ωB97M-V/C-PCM//B3LYP-D4 run on ClO⁻-mediated Ge–H bond oxidation of the SiGe model cluster GeH₂(SiH₃)–H in aqueous solution, one-step oxidation pathway at c_etchant = 1 M, model with 3 additional explicit H₂O (remark: this method missed its lab check; B3LYP-D4 and ωB97M-V disagree, so the saddle may be misplaced; only the oxidant's O transfer was searched, and its Cl transfer may be much faster; ωB97M-V's barriers for Ge and SiGe are far above those from measured etch rates) finished: Gibbs free energy of activation ΔG‡ at 25 °C for the greatest climb from the reactants or any previously reached minimum = 134.1 kJ mol⁻¹, common logarithm of the transition-state theory (TST) rate per bond per second in 1 molar etchant at 25 °C = -10.7
LC-ωPBE-D3(BJ)/SMD//B3LYP-D4 run on NH₃-facilitated reaction of water with SiH(SiH₃)F-SiH₃ (a silicon cluster model) that breaks the Si–Si bond in aqueous solution, associative attack at 1 molar etchant, with 3 more water molecules included explicitly (remark: this method missed its lab check) finished: Gibbs free energy of activation ΔG‡ at 25 °C for the greatest climb from the reactants or any previously reached minimum = 61.9 kJ mol⁻¹, common logarithm of the transition-state theory (TST) rate per bond per second in 1 molar etchant at 25 °C = 1.9
PBE0-D3(BJ)/SMD//B3LYP-D4 run on wet-chemical oxidation of the Ge–Ge bond in the germanium model Ge(OH)F₂-GeH₃ with aqueous H₂O₂ as the oxidant, 3 addl. explicit H2O, 1 M etchant, alt. path (not lowest found), stepwise oxidation (remark: this method missed its lab check; ωB97M-V's barriers for Ge and SiGe are far above those from measured etch rates) finished: Gibbs free energy of activation ΔG‡ at 25 °C for the greatest climb from the reactants or any previously reached minimum = 97.5 kJ mol⁻¹
PBE0-D3(BJ)/SMD//B3LYP-D4 run on wet-etch step in which HF in water breaks the Si-N bond of the SiCN cluster model SiF₃-N(CH₃)SiH₃, associative attack at 1 molar etchant, with 3 more water molecules included explicitly (remark: this method missed its lab check; ωB97M-V's Si-N barriers are far below those from measured etch rates) finished: Gibbs free energy of activation ΔG‡ at 25 °C for the greatest climb from the reactants or any previously reached minimum = 41.1 kJ mol⁻¹, common logarithm of the transition-state theory (TST) rate per bond per second in 1 molar etchant at 25 °C = 5.6
PBE0-D3(BJ)/SMD//B3LYP-D4 run on Ge–Si bond cleavage in GeH₂(SiH₃)-SiH₃ (a cluster model of SiGe) by HF₂⁻ in aqueous solution, no extra explicit H2O, [etchant] = 1 M, direct route, no adduct (remark: this method missed its lab check; with so few waters the barrier may be far off; ωB97M-V's barriers for Ge and SiGe are far above those from measured etch rates) finished: Gibbs free energy of activation ΔG‡ at 25 °C for the greatest climb from the reactants or any previously reached minimum = 146.2 kJ mol⁻¹, common logarithm of the transition-state theory (TST) rate per bond per second in 1 molar etchant at 25 °C = -12.8
LC-ωPBE-D3(BJ)/SMD//B3LYP-D4 run on aqueous Sn(OH)₃-OSn(OH)₃ + F⁻ reaction (Sn–O cleavage, SnO₂ cluster model), 6 addl. explicit H2O, 1 M etchant, alt. path (not lowest found), ligand association at the metal first (remark: this method missed its lab check; rough, as a constrained structure stands in for a saddle; the metal has fewer neighbors than in many solids, so may react far more easily than its film; the metal may hold too few waters; ωB97M-V's barriers on metals are below measured ones; forms with a further bridge, which can be much lower, were left out) finished: Gibbs free energy of activation ΔG‡ at 25 °C for the greatest climb from the reactants or any previously reached minimum = 53.1 kJ mol⁻¹
LC-ωPBE-D3(BJ)/SMD//B3LYP-D4 run on aqueous wet-etch step in which water, with help from NH₃, breaks the Si-O bond of the low-k OSG model Si(OSiH₃)(CH₃)₂-OSiH₃, associative attack at 1 molar etchant, with 3 more water molecules included explicitly (remark: this method missed its lab check) finished: Gibbs free energy of activation ΔG‡ at 25 °C for the greatest climb from the reactants or any previously reached minimum = 89.1 kJ mol⁻¹, common logarithm of the transition-state theory (TST) rate per bond per second in 1 molar etchant at 25 °C = -2.8
r2SCAN-D4/SMD//B3LYP-D4 run on Si–Si bond cleavage in the silicon cluster model SiH(SiH₃)(OH)-SiH₃ by HF₂⁻ in the presence of NH₄⁺ in aqueous solution, 3 more waters included explicitly, 1 mol dm⁻³ etchant with its components already associated, proceeds associatively (remark: this method missed its lab check) finished: Gibbs free energy of activation ΔG‡ at 25 °C for the greatest climb from the reactants or any previously reached minimum = 78.5 kJ mol⁻¹, log10(k_Eyring/s⁻¹) per bond at 25 °C with 1 mol/L pre-associated etchant = -1.0
ωB97M-V/SMD//B3LYP-D4 run on Hf-O bond breaking by HF(aq) plus H₃O⁺(aq) in HfO₂ modeled as a HfF₃-OHf(OH)₃ cluster, microsolvated by 3 additional waters, etchant at 1 mol L⁻¹ with its components already associated, alternative to the lowest-energy path found, new group first adds to the metal (remark: this method missed its lab check; a structure keeps a stray imaginary mode; the metal has fewer neighbors than in many solids, so may react far more easily than its film; the metal may hold too few waters; ωB97M-V's barriers on metals are below measured ones; forms with a further bridge, which can be much lower, were left out) finished: Gibbs free energy of activation ΔG‡ at 25 °C for the greatest climb from the reactants or any previously reached minimum = 52.3 kJ mol⁻¹
PBE0-D3(BJ)/SMD//B3LYP-D4 run on the aqueous oxidation of the Si-Si bond of SiH2(SiH3)-SiH3 (a cluster model of silicon) by H2O2, 4 further explicit waters, etchant at 1 mol/L, multistep oxidation (remark: this method missed its lab check) finished: Gibbs free energy of activation ΔG‡ at 25 °C for the greatest climb from the reactants or any previously reached minimum = 108.9 kJ mol⁻¹, common logarithm of the transition-state theory (TST) rate per bond per second in 1 molar etchant at 25 °C = -6.3
r2SCAN-D4/SMD//B3LYP-D4 run on B-O bond cleavage in BF₂-OSi(OH)₃ (a borosilicate glass cluster model) by F⁻ in aqueous solution, associative attack at 1 molar etchant, with 3 more water molecules included explicitly (remark: this method missed its lab check; the vibrations don't confirm a saddle) finished: effective activation Gibbs energy at 25 °C (maximum rise above the lowest preceding minimum, reactants and off-path minima included) = 91.1 kJ mol⁻¹, common logarithm of the transition-state theory (TST) rate per bond per second in 1 molar etchant at 25 °C = -3.2
r2SCAN-D4/SMD//B3LYP-D4 run on hydrolytic cleavage of the silicon–germanium bond of the SiGe model compound SiH₃-GeH₃ by H₃O⁺ in aqueous acid, 3 additional explicit water molecules, 1 M etchant, direct pathway without adduct formation (remark: this method missed its lab check; probably too high, as the hydronium must stay beside the bond; ωB97M-V's barriers for Ge and SiGe are far above those from measured etch rates) finished: Gibbs free energy of activation ΔG‡ at 25 °C for the greatest climb from the reactants or any previously reached minimum = 148.9 kJ mol⁻¹, common logarithm of the transition-state theory (TST) rate per bond per second in 1 molar etchant at 25 °C = -13.3